MgAg₂SiTe₄(1 0 0) surface in I4̄2m, 12.6 Å thin film | PET-OMAD-S (machine-learned potential) | surface formation energy 0.39 J/m^2